Computed values

a single NO molecule on free-standing monolayer hexagonal BN with a ten-atom hole made of two fused rings, each of the 8 atoms at its rim capped by one H (the relaxed defect's two sides differ, and one is called the upper) was studied in r2SCAN+rVV10, where its ZPE correction (permeation TS minus free-gas reference) equals 0.022 eV.
Within r2SCAN+rVV10, one HF molecule on suspended, defect-free monolayer InSe (remark: bonds of the sheet break open; the molecule splits and forms again on the way) is found to have a ZPE correction (permeation TS minus free-gas reference) of -0.029 eV.
one N₂ molecule on free-standing graphene containing a divacancy with 4 N atoms substituted at its rim was studied in r2SCAN+rVV10 (remark: the gas bonds to the opening on its way, and may stay there; the molecule splits and forms again on the way), where its ZPE correction (permeation TS minus free-gas reference) equals 0.052 eV.